## α-cristobalite SiO<sub>2</sub>(101) slab with 4.9 single Si–OH groups per square nanometer of surface, reaction O-AlMe2* + tBuOH → O-AlMe(OtBu)* + CH4 (co-reactant's ligand exchange; following O-H* + AlMe3 → O-AlMe2* + CH4; the grafted Al is bonded to one O and one OH of the surface), simulation box cross-sectional area: 1.63 nm2
r2SCAN+rVV10 results
highest occupied level of the slab (after the step, with any gaseous product gone, relative to vacuum): -7.32 eV
lowest unoccupied level of the slab (after the step, with any gaseous product gone, relative to vacuum): -1.08 eV
change in the cell's outward dipole (after the step, with any gaseous product gone, from the surface before the step): 0.65 e Å

## oxidation of the Ga–P bond in Ga(OH)<sub>2</sub>(H<sub>2</sub>O)-PH<sub>2</sub> (a cluster model of GaP) by aqueous H<sub>2</sub>O<sub>2</sub> in the presence of H<sub>3</sub>O⁺, 3 more explicit waters, c(etchant) = 1 mol/L, etchant preassembled, oxidation in multiple steps
r2SCAN-D4/SMD//B3LYP-D4 results
remark: this method missed its lab check; the metal has fewer neighbors than in many solids, so may react far more easily than its film; the metal may hold too few waters; ωB97M-V's barriers on metals are below measured ones
Gibbs energy barrier at 25 °C (largest rise from the reactants or any minimum reached first): 45.4 kJ/mol
log10 of the Eyring rate per bond in s⁻¹ (25 °C, 1 mol/L of preassociated etchant): 4.8

## monolayer GaInSe<sub>3</sub> in the α-In<sub>2</sub>Se<sub>3</sub> structure with atomic sequence Se–Ga–Se–In–Se from bottom to top, relative to the polar form with its fourfold metal at the bottom, AbCaB form (both metals sixfold, middle anion centred), own relaxed lattice
DFT (LDA) results
remark: not checked against measurements
energy relative to the polar form: 324.48 meV per 5-atom cell

## zinc-blende CdTe (F-43m), Ta on Cd's site, net spin 0 μB at charge +3 and 1 μB at charge +2
DFT-r2SCAN results
remark: from an extrapolated curve; such barriers missed their lab check, and real ones can be far lower
classical capture barrier from the configuration-coordinate curves (electron capture at charge +3): 0.66 eV

## adsorbed Si<sub>3</sub>H<sub>8</sub> on CoSi(100) (mixed Co/Si termination, CO precoverage 3.4 nm⁻²), slab area 1.17 × 10⁻¹⁴ cm² per cell
RPBE//rev-vdW-DF2 results
remark: the same calculation in rev-vdW-DF2 missed its lab check on clean surfaces; it may split as it lands
adsorption energy (negative if bound): -0.95 eV

## wurtzite GaN with 16.7% Ca and 16.7% Zr on the cation sublattice, (0001) layer, -2% biaxial strain, one quasi-random Ga<sub>32</sub>Ca<sub>8</sub>Zr<sub>8</sub>N<sub>48</sub> structure, lowest polarization-inversion path found with no constraint on the path, 48 formula units
DFT (LDA) results
remark: not checked against measurements
switching barrier: 67.1 meV per formula unit

## gaseous BCl(OH)2, name: chlorodihydroxyborane
binary-encounter-Bethe (BEB) theory on G0W0 levels//ωB97X-D3(BJ) results
remark: not checked against measurements
total electron-impact ionization cross section at 15 eV: 0.639 Å²
total electron-impact ionization cross section at 20 eV: 2.37 Å²
total electron-impact ionization cross section at 30 eV: 5.14 Å²
total electron-impact ionization cross section at 50 eV: 7.72 Å²
total electron-impact ionization cross section at 70 eV: 8.47 Å²
total electron-impact ionization cross section at 100 eV: 8.48 Å²

## diamond cubic Si (Fd-3m, #227), silver substitutional adjacent to hydrogen at an interstitial site (Ag<sub>Si</sub>–H<sub>i</sub>), charge 0, spin 1, about C3v symmetry, nucleus: Si with 4 Si at 2.35 to 2.36 Å, 5.8 Å from the atom with the most spin, mean of 6 alike
r2SCAN on HSE06 geometries results
remark: not fully relaxed
net spin on the atom (in its Voronoi cell): 0.016 electrons

## PH<sub>3</sub> adsorbed on OH-terminated amorphous Ta<sub>2</sub>O<sub>5</sub> (4.7 OH nm⁻²), molecular adsorption, coverage 0.79 nm⁻²
ωB97M-V//r2SCAN+rVV10 results
remark: not checked against measurements; one small patch, and a learned potential made the glass; the surface is metastable, as it has a lower form
adsorption energy (negative if bound): -0.57 eV

## amorphous InGaZnO_x (In/Ga/Zn molar ratio 2/1/3), O atom (bonded to 1 In, 1 Ga and 2 Zn; 3.61 Å from the defect) at interstitial H (charge -1; as H on metal; nearest metals In at 1.8 Å, Zn at 2.4 Å, Zn at 2.5 Å, In at 2.8 Å and Zn at 3.0 Å)
HSE06 on r2SCAN geometries results
remark: such values missed their lab check; a learned potential made the glass; usually not the lowest form at this charge
quadrupole coupling C_Q of ¹⁷O: -2.98 MHz

## monoclinic HfO<sub>2</sub> (P2<sub>1</sub>/c, #14), calcium-on-hafnium substitution adjacent to copper at an interstitial site (Ca<sub>Hf</sub>–Cu<sub>i</sub>), charge -1, atom: Ca with 7 O at 2.27 to 2.37 Å and 1 Cu at 2.68 Å, part of the defect
PBEsol ΔSCF on r2SCAN geometries results
remark: such values missed their lab check, which had only other elements
core-level Ca 2p binding-energy shift (relative to Ca on Hf's site at charge -2): 0.18 eV

## aqueous equilibrium [ScCl(H2O)5]²⁺ + Cl⁻ ⇌ [ScCl2(H2O)5]⁺
ωB97M-V/SMD//B3LYP-D4 with 12 explicit outer waters plus a DLPNO-CCSD(T) correction found without them results
remark: the same calculation in ωB97M-V/SMD missed its lab check; the method's mean absolute error on like measurements is 2.3 log units
log10 of the binding constant at 25 °C: 0.5

## α-quartz GeO<sub>2</sub>, phosphorus-on-germanium substitution adjacent to an yttrium-on-germanium substitution (PGe–YGe), charge +1, spin 1/2, about C1 symmetry, nucleus: P with 4 O at 1.49 to 1.56 Å, part of the defect, 3.65 Å from the atom with the most spin
PBEsol on HSE06 geometries results
remark: a lower, rearranged state exists
net spin on the atom (in its Voronoi cell): 0.000 electrons

## cubic GaP, migration of the sulfur interstitial, path: the lowest for long-range travel, charge 0
DFT-PBEsol results
remark: not checked against measurements
migration barrier: 0.78 eV
migration volume (positive if pressure raises the barrier): 2.6 Å³
slope of the migration barrier with tensile biaxial strain in the (001) plane (minimum over orientations): -42 meV/%
slope of the migration barrier with tensile biaxial strain in the (001) plane (maximum over orientations): 39 meV/%
slope of the migration barrier with tensile strain under uniaxial stress along [110] (minimum over orientations): -35 meV/%
slope of the migration barrier with tensile strain under uniaxial stress along [110] (maximum over orientations): 72 meV/%

## clean AlN(10-10), reaction AsH3(g) → AsH2* + H* (dissociative adsorption; AsH2 goes to the Al atom and H to the N atom) at two top atoms that face each other across a trough (bare Al and bare N), 1.23 nm² cell
r2SCAN+rVV10 results
remark: charges from the smooth valence density
Bader charge of the reacting Al atom at the transition state: 2.35 e
Bader charge of the reacting N atom at the transition state: -2.25 e
Bader charge of the reacting As atom at the transition state: 0.29 e
Bader charge of the reacting H atom at the transition state: 0.04 e

## SiH<sub>3</sub>SiHSiH<sub>3</sub> adsorbed on a Ni/Si-terminated NiSi(111) slab already carrying 1.9 dmap per nm², 1.54 nm² cell, dmap: 1-dimethylamino-2-propoxide
rev-vdW-DF2 results
remark: this method missed its lab check on clean surfaces; the layer has a lower arrangement that the search missed; the clean surface's cell may differ in width
change in adsorption energy from the clean surface (positive if weaker): 0.34 eV

## C (Fd-3m), interstitial B, net spin 0 μB at charge -1 and 1 μB at charge -2, in a metastable form at charge -1
DD-r2SCAN results
remark: the same atoms are lower as another defect; such barriers missed their lab check, and real ones can be far lower
classical capture barrier from the configuration-coordinate curves (electron capture at charge -1): 0.06 eV
Marcus capture barrier (electron capture at charge -1): 0.08 eV

## atomic N adsorbed on bare NiO(100), coverage 0.73 per nm²
r2SCAN+rVV10 results
remark: no Hubbard U; a bond of the surface opens
deformation energy of the surface: 2.29 eV
interaction energy of the deformed adsorbate and surface: -4.77 eV
nonlocal dispersion term of the adsorption energy: -0.13 eV
zero-point energy change on adsorption: 0.12 eV
highest harmonic wavenumber of the adsorbate: 1133 cm-1

## SiH<sub>2</sub>CH<sub>3</sub>(ads) on TaSi<sub>2</sub>(10-12) (Si-term., 7.9 CH<sub>3</sub>O/nm² preadsorbed), slab area 1.53 × 10⁻¹⁴ cm² per cell
rev-vdW-DF2 results
remark: the surface itself rearranges; the layer rearranges into a higher form than its reference, and a lower one may exist; an adsorbed state may be short-lived; the layer has a lower arrangement that the search missed; the search may have missed a lower arrangement of the layer; may include a further rebuilding of the surface
shortest bond from adsorbate Si to surface Si: 2.32 Å
shortest bond from adsorbate Si to surface Ta: 2.80 Å
shortest bond from adsorbate H to surface Ta: 1.94 Å
longest C-H bond length within the adsorbate: 1.10 Å
C-Si bond length within the adsorbate: 1.89 Å
longest Si-H bond length within the adsorbate: 1.63 Å

## non-crystalline InGaZnO<sub>4</sub> formed by cooling at 270 kelvin per picosecond, O atom (bonded to 1 In and 2 Ga; 2.89 Å from the defect) at an O vacancy (charge +2; the missing O was bonded to 1 In and 2 Ga; nearest metals Ga at 2.0 Å, In at 2.1 Å, In at 2.8 Å, Ga at 3.0 Å and Ga at 3.1 Å)
HSE06 on r2SCAN geometries results
remark: such values missed their lab check; a learned potential made the glass
quadrupole coupling C_Q of ¹⁷O: 5.01 MHz

## MgZn<sub>3</sub>Se<sub>4</sub> (P-43m, #215), carbon-on-selenium substitution (CSe), chemically ordered alloy
DD-RSH-CAM results
zero phonon line (electron capture at charge 0): 2.16 eV
relaxation energy (electron capture at charge 0): 0.66 eV
mean phonon energy (electron capture at charge 0): 32 meV
lower bound on the Huang Rhys factor (electron capture at charge 0): 20.6
classical barrier to nonradiative capture (electron capture at charge 0): 0.85 eV
emission peak if radiative (electron capture at charge 0): 1.50 eV

## NH<sub>3</sub>* → NH<sub>2</sub>* + H* on Rh(111) precovered with 9.9 CO/nm², slab area 1.01 × 10⁻¹⁴ cm² per cell
rev-vdW-DF2 results
remark: not checked against measurements
reaction energy (each species adsorbed separately): 1.11 eV

## an intermediate of the gas-phase reaction Hf(CH3O)3Cp + cyclo[NHSiH2NHSiH2] → Hf(NHSiH2NHSiH2OCH3)(CH3O)2Cp, singlet, with both the old and the new bonds, off the path; second reactant: a molecular model of a silazane ring of two Si; surface modeled: silicon nitride
PBE0-D3(BJ)//ωB97X-D3(BJ) results
remark: not checked against measurements; a structure keeps a stray imaginary mode
enthalpy at 298 K relative to the separated reactants: -84.6 kJ/mol

## amorphous InGaZnO_x (In/Ga/Zn molar ratio 3/1/1), In atom (with a share of the trapped electrons; neighbours O at 2.15, 2.15, 2.21, 2.26 and 2.29 Å; nearest metal Ga at 3.02 Å; 2.08 Å from the defect) at an O vacancy (charge 0; the missing O was bonded to 4 In; nearest metals In at 1.8 Å, In at 2.1 Å, In at 2.4 Å, In at 2.6 Å and In at 3.8 Å)
DFT-r2SCAN results
remark: a learned potential made the glass
gain of s electrons in the atom's sphere (relative to the same atom without the defect): 0.05